Relaxed structures from a DFT study of W at the Σ3 (111)[1-10] symmetric tilt grain boundary (coherent twin) in fcc Ir

They can include metastable forms and reference structures, such as a clean host or a free molecule. Learned potentials proposed many of the starting structures, and made any amorphous part.

A bicrystal and its third vector (Ir143W), relaxed in r2SCAN:
144
Lattice="8.1564 -4.7091 0 8.1564 4.7091 0 0.0001 -0.0001 26.6468" pbc="T T T"
Ir 6.119 -3.533 0
Ir 8.838 -3.531 -0.001
Ir 2.04 -1.176 -0.001
Ir 4.759 -1.177 0
Ir 7.479 -1.178 -0.001
Ir 10.196 -1.179 -0.001
Ir 12.914 -1.178 -0.001
Ir 3.398 1.178 -0.001
Ir 6.117 1.176 0
Ir 8.837 1.177 0
Ir 11.555 1.177 0
Ir 7.477 3.532 0
Ir 3.399 -1.963 2.227
Ir 6.118 -1.962 2.227
Ir 8.838 -1.963 2.23
Ir 11.555 -1.963 2.23
Ir 2.04 0.393 2.23
Ir 4.762 0.39 2.232
Ir 7.477 0.392 2.227
Ir 10.196 0.395 2.232
Ir 12.916 0.392 2.227
Ir 15.631 0.39 2.232
Ir 6.118 2.747 2.227
Ir 8.837 2.746 2.227
Ir 4.759 -2.747 4.438
Ir 7.478 -2.747 4.435
Ir 10.196 -2.747 4.442
Ir 0.681 -0.392 4.435
Ir 3.399 -0.392 4.435
Ir 6.118 -0.393 4.437
Ir 8.837 -0.394 4.435
Ir 11.555 -0.394 4.435
Ir 14.274 -0.393 4.437
Ir 4.758 1.962 4.435
Ir 7.477 1.962 4.438
Ir 10.196 1.962 4.437
Ir 7.466 -1.171 6.64
Ir 12.927 -1.171 6.64
Ir 10.196 3.518 6.64
Ir 6.121 -3.531 6.662
Ir 8.839 -3.531 6.665
Ir 4.756 -1.176 6.662
Ir 10.196 -1.181 6.665
Ir 3.397 1.178 6.665
Ir 6.115 1.178 6.662
Ir 8.837 1.174 6.662
Ir 11.556 1.174 6.662
Ir 7.48 3.533 6.662
Ir 6.119 -1.961 8.888
Ir 8.846 -1.968 8.897
Ir 11.547 -1.968 8.897
Ir 2.04 0.402 8.897
Ir 4.762 0.39 8.885
Ir 7.476 0.39 8.888
Ir 10.197 0.396 8.885
Ir 12.917 0.39 8.888
Ir 15.631 0.39 8.885
Ir 6.118 2.748 8.888
Ir 8.839 2.746 8.888
Ir 11.554 2.746 8.888
Ir 4.759 -2.748 11.095
Ir 7.5 -2.748 11.095
W 10.197 -2.748 11.124
Ir 0.692 -0.374 11.095
Ir 3.388 -0.374 11.095
Ir 6.119 -0.394 11.093
Ir 8.848 -0.413 11.095
Ir 11.545 -0.413 11.095
Ir 14.274 -0.394 11.093
Ir 4.736 1.962 11.095
Ir 7.478 1.961 11.095
Ir 10.197 1.962 11.093
Ir 8.826 -3.539 13.315
Ir 4.76 -1.179 13.321
Ir 7.473 -1.176 13.33
Ir 10.197 -1.165 13.315
Ir 12.92 -1.176 13.33
Ir 3.411 1.17 13.315
Ir 6.12 1.176 13.321
Ir 8.837 1.178 13.321
Ir 11.557 1.178 13.321
Ir 14.273 1.177 13.321
Ir 7.477 3.53 13.321
Ir 10.197 3.526 13.33
Ir 10.197 -2.748 15.547
Ir 4.759 -2.748 15.555
Ir 7.477 -2.742 15.557
Ir 3.395 -0.397 15.557
Ir 6.116 -0.392 15.557
Ir 8.832 -0.395 15.557
Ir 11.561 -0.395 15.557
Ir 14.277 -0.392 15.557
Ir 4.76 1.967 15.557
Ir 7.478 1.961 15.555
Ir 10.197 1.959 15.557
Ir 8.841 4.313 15.557
Ir 7.479 -4.316 17.762
Ir 6.117 -1.962 17.765
Ir 8.838 -1.963 17.76
Ir 11.555 -1.963 17.76
Ir 2.04 0.393 17.76
Ir 4.757 0.393 17.762
Ir 7.476 0.392 17.765
Ir 10.197 0.39 17.763
Ir 12.917 0.392 17.765
Ir 6.119 2.748 17.765
Ir 8.838 2.745 17.765
Ir 11.555 2.745 17.765
Ir 6.118 -3.533 19.986
Ir 8.837 -3.533 19.986
Ir 2.04 -1.178 19.987
Ir 4.759 -1.178 19.986
Ir 7.478 -1.178 19.987
Ir 10.197 -1.178 19.986
Ir 12.915 -1.178 19.987
Ir 3.4 1.176 19.986
Ir 6.119 1.177 19.986
Ir 8.837 1.177 19.986
Ir 11.556 1.177 19.986
Ir 7.478 3.531 19.986
Ir 4.759 -2.748 22.21
Ir 7.478 -2.747 22.21
Ir 10.196 -2.748 22.209
Ir 0.682 -0.393 22.21
Ir 3.398 -0.393 22.21
Ir 6.118 -0.393 22.209
Ir 8.837 -0.394 22.21
Ir 11.556 -0.394 22.21
Ir 14.275 -0.393 22.209
Ir 4.758 1.962 22.21
Ir 7.478 1.962 22.21
Ir 10.196 1.962 22.209
Ir 7.477 -4.317 24.417
Ir 3.4 -1.963 24.417
Ir 6.118 -1.963 24.417
Ir 8.837 -1.963 24.417
Ir 11.556 -1.963 24.418
Ir 2.04 0.392 24.417
Ir 4.759 0.392 24.417
Ir 7.478 0.392 24.417
Ir 10.196 0.392 24.417
Ir 12.915 0.392 24.417
Ir 6.118 2.746 24.417
Ir 8.837 2.747 24.417

A bicrystal and its third vector (Ir59W), relaxed in r2SCAN:
60
Lattice="4.0782 2.3546 -0.0001 -5.4376 4.7091 0.0001 -0.0007 -0.0004 26.6591" pbc="T T T"
Ir -3.399 3.535 -0.001
Ir -0.678 3.531 -0.001
Ir 2.039 3.531 0.002
Ir -2.04 5.888 0.002
Ir -2.037 2.749 2.224
Ir 3.4 2.748 2.23
Ir 0.681 2.75 2.232
Ir -3.395 5.102 2.232
Ir -0.678 5.103 2.224
Ir -0.678 1.964 4.435
Ir 2.041 1.964 4.443
Ir -4.757 4.318 4.435
Ir -2.037 4.319 4.436
Ir 0.682 4.319 4.436
Ir 0.691 1.185 6.65
Ir -3.4 3.518 6.646
Ir -0.693 3.539 6.646
Ir 2.043 3.531 6.668
Ir -2.038 5.892 6.668
Ir 0.688 2.747 8.908
Ir 3.39 2.743 8.9
Ir -2.039 2.753 8.886
Ir -3.395 5.11 8.908
Ir -0.675 5.101 8.886
Ir -0.664 1.938 11.102
W 2.038 1.963 11.13
Ir -4.772 4.344 11.102
Ir -2.037 4.313 11.101
Ir 0.677 4.322 11.101
Ir 0.671 1.173 13.328
Ir -3.397 3.53 13.338
Ir -0.682 3.535 13.338
Ir 2.036 3.548 13.314
Ir -2.028 5.877 13.314
Ir -0.677 1.964 15.567
Ir 2.039 1.963 15.559
Ir -4.756 4.32 15.567
Ir -2.046 4.312 15.569
Ir 0.672 4.314 15.569
Ir -2.042 2.747 17.777
Ir 0.681 2.747 17.774
Ir 3.398 2.747 17.769
Ir -3.399 5.104 17.774
Ir -0.682 5.1 17.777
Ir 0.679 1.178 19.998
Ir -3.399 3.532 19.998
Ir -0.68 3.532 19.998
Ir 2.038 3.532 19.996
Ir -2.04 5.886 19.996
Ir -0.679 1.963 22.22
Ir 2.04 1.963 22.221
Ir -4.757 4.317 22.22
Ir -2.04 4.319 22.221
Ir 0.68 4.316 22.221
Ir -2.038 2.748 24.428
Ir 0.681 2.748 24.43
Ir 3.398 2.747 24.429
Ir -3.397 5.102 24.43
Ir -0.678 5.103 24.428
Ir 0.679 1.178 26.655

A bicrystal and its third vector (Ir35W), relaxed in r2SCAN:
36
Lattice="4.0782 -2.3546 0 4.0782 2.3546 0 -0.0002 0 26.6582" pbc="T T T"
Ir 2.039 -1.175 0
Ir 4.759 -1.175 -0.001
Ir 3.399 1.18 0
Ir 2.039 0.399 2.228
Ir 4.762 0.392 2.228
Ir 7.473 0.392 2.228
Ir 0.68 -0.391 4.431
Ir 3.399 -0.391 4.431
Ir 6.118 -0.391 4.446
Ir 4.766 -1.172 6.652
Ir 3.391 1.183 6.652
Ir 6.117 1.169 6.652
Ir 2.039 0.406 8.903
Ir 4.769 0.387 8.904
Ir 7.466 0.387 8.903
Ir 0.679 -0.391 11.103
Ir 3.398 -0.391 11.103
W 6.117 -0.391 11.13
Ir 2.038 -1.164 13.323
Ir 4.747 -1.181 13.323
Ir 3.408 1.174 13.323
Ir 0.679 -0.391 15.567
Ir 3.398 -0.391 15.567
Ir 6.117 -0.391 15.563
Ir 2.038 0.396 17.775
Ir 4.759 0.393 17.775
Ir 7.475 0.393 17.775
Ir 2.039 -1.175 19.998
Ir 4.757 -1.176 19.998
Ir 3.399 1.178 19.998
Ir 0.679 -0.391 22.221
Ir 3.398 -0.391 22.221
Ir 6.117 -0.391 22.22
Ir 3.399 -1.96 24.428
Ir 2.039 0.394 24.428
Ir 4.757 0.395 24.428
